With DFT-PBEsol, we obtain for CrFeNi2P2 in P-62m (+3% biaxial strain in the (0001) plane) a magnetic moment per atom of 0.7 μB per atom.